We ran DFT-r2SCAN on a neutral Ar interstitial in AgTlSnF6 (space group P312) (27-atom cell, from the pure elements) and found that its formation energy is 0.22 eV.
We ran DFT-PBEsol on the neutral Te vacancy (site 3 of 5) in Hg5CdSTe5 (space group Cm, No. 8) (36-site supercell, all Δμ = 0 relative to the elemental phases) and found that its formation energy is 1.58 eV.
We ran DFT-PBEsol on the neutral Na vacancy in Ru2SrNaO6 (space group Pmc2_1, No. 26) (40-site supercell, all Δμ = 0 relative to the elemental phases) (remark: doubtful) and found that its formation energy is 2.84 eV.
We ran r2SCAN+SOC on the neutral Sn vacancy (site 2 of 3) in Bi3Sn3Cu5Au (space group P3m1, No. 156) (36-site supercell, all Δμ = 0 relative to the elemental phases) (remark: doubtful: it includes the strain energy of another functional's geometry) and found that its formation energy is 1.26 eV.
We ran vdW-DF3-opt1 on the neutral Zr vacancy (8-fold site) in Sn2Zr3Sc (space group P-4m2, No. 115) (24-site supercell, all Δμ = 0 relative to the elemental phases) (remark: doubtful: it includes the strain energy of another functional's geometry) and found that its formation energy is 1.36 eV.
We ran DFT-r2SCAN on a neutral C interstitial defect in Bi3Ca9N2 (space group P-3m1, No. 164) (28-site supercell, all Δμ = 0 relative to the elemental phases) and found that its formation energy is -1.06 eV.
We ran r2SCAN+D3(BJ)-ATM on a neutral He interstitial defect in Al2WTi3 (space group P4/mmm, No. 123) (24-site supercell, all Δμ = 0 relative to the elemental phases) and found that its formation energy is 3.62 eV.
We ran DFT-HSE06 on a neutral Ti-on-Ga antisite (next to 8 Ga and 4 Ti) in Ga6NbTi (space group P4/mmm, No. 123) (32-site supercell, all Δμ = 0 relative to the elemental phases) (remark: doubtful: it includes the strain energy of another functional's geometry) and found that its formation energy is 0.23 eV.
When a neutral C interstitial defect in Pd5ScTe (space group P4/mmm, No. 123) (28-site supercell, all Δμ = 0 relative to the elemental phases) is calculated with OFR2, the formation energy is 2.81 eV.
We ran DFT (LDA) on a neutral K interstitial in RhNaK2H6 (space group P-3m1, No. 164) (30-site supercell, all Δμ = 0 relative to the elemental phases) (remark: doubtful: it includes the strain energy of another functional's geometry) and found that its formation energy is 0.93 eV.
We ran DFT-PBEsol on the neutral Pt vacancy (next to 4 Ni and 8 Pt) in NiPdPt6 (space group P4/mmm, No. 123) (32-site supercell, all Δμ = 0 relative to the elemental phases) and found that its formation energy is 1.26 eV.
We ran SevenNet-0+D3(BJ) (machine-learned potential) on a neutral Ga-on-Al antisite in AlGa3NAs3 (space group Pmm2, No. 25) (32-site supercell, all Δμ = 0 relative to the elemental phases) and found that its formation energy is 0.93 eV.